| formula | space group | functional | density of states within about 0.2 eV of the Fermi level [states/eV per atom] |
|---|---|---|---|
| NbO₆Sr₂Zr | P4/mmm | GGA-PBEsol | 0.212 |